Simulation summary

formula	symmetry	method	result
orthorhombic CaYSi₄	Immm	r²SCAN	d_NN(Si–Si) 2.34 Å; nearest-neighbour Y–Si distance 3.08 Å; nearest-neighbour Ca–Si distance 3.09 Å
rhombohedral Cu₃Au₃Ga₂	R32	r²SCAN	nearest-neighbour Cu–Au distance 2.47 Å; nearest-neighbour Cu–Ga distance 2.68 Å